At the LDA level, Cr$_{4}$V$_{5}$ [I4/mmm] shows a calculated bandgap energy of 0.00 eV.

At the HSE level, Cs substituting for Ba in CrBaO$_{4}$ [I4$_{1}$/amd] (on 1 of 6 sublattice sites) shows a calculated energy separation between the highest filled and lowest empty states of 0.000 eV.

At the HSE level, Pt substituting for Ag in BiCu$_{4}$Ag [F-43m] (on 1 of 4 sublattice sites) (remark: doubtful) shows a ΔE$_{sub}$ of -0.27 eV.

At the AM05 level, HfSc2Pt2Ag3 [Amm2] (remark: doubtful: it includes the strain energy of another functional's geometry) shows an enthalpy of mixing ΔH$_{mix}$ from the P-62m end members Sc$_{3}$Pt$_{2}$Ag$_{3}$ and Hf$_{3}$Pt$_{2}$Ag$_{3}$ of -4.392 meV per atom.

According to HSE, a neutral Zn vacancy (site 6 of 7) in ordered Mg$_{0.125}$Zn$_{0.875}$O [Cm] (32-atom cell, μ$_{i}$ = μ$_{i}$(pure element)) (remark: doubtful: it includes the strain energy of another functional's geometry) has a ΔE$_{f}$ of 6.79 eV.

At the r²SCAN level, a neutral Sr-on-Pt antisite in Sr2CoPtN [P4/mmm] (30-atom cell) shows a DOS within ~0.4 eV of E$_{F}$ of 0.403 states/eV per atom.

According to GGA-PBEsol, Al substituting for Pt (site 1 of 5) in NbMnPt14 [P4/mmm] (1 in 28) has a DOS within ~0.4 eV of E$_{F}$ of 0.925 states/eV per atom, a spin polarization P close to the Fermi level of 7.12 % and a maximum local spin moment of 3.814 μ_B.

According to HISS, a nanosheet of Pt$_{2}$Sn$_{3}$S$_{10}$ [C2/m] (number of layers: 1) has a calculated min. direct gap of 2.939 eV and a direction-averaged hole mass m$_{h}$ (harmonic mean) of 0.586 m_0.

According to GGA-PBEsol, the (110) RhMnTe surface [F-43m] (t$_{film}$ = 6.4 Å) has a work function φ of 4.42 eV.

At the GGA-PBEsol level, Zn substituting for W in D019 WCo3 [P63/mmc] (16.7% Zn) shows a DOS within ~0.4 eV of E$_{F}$ of 1.085 states/eV per atom, a net magnetic moment of the simulation cell (spin only) of 0.000 μ_B and a maximum local spin moment of 0.000 μ_B.

At the r²SCAN level, As substituting for O (site 3 of 4) in Na2H2Ni3P2O10 [P-1] (1 in 20) shows a net magnetic moment of the simulation cell (spin only) of 11 μ_B and a maximum local spin moment of 1.696 μ_B.

According to r2SCAN+SOC, the (110) Zn$_{4}$AuPd$_{3}$ surface [P4/mmm] (t$_{film}$ = 10.2 Å) (remark: doubtful) has a DOS within ~0.2 eV of E$_{F}$ of 0.310 states/eV per atom.